We ran r2SCAN on YZr4Bi (Cmcm) and found that its net magnetic moment μ is 0.00 μB/atom.

When ScCu₂P₂ (P3̄m1) is calculated with r2SCAN, the net magnetic moment μ is 0.00 μB/atom.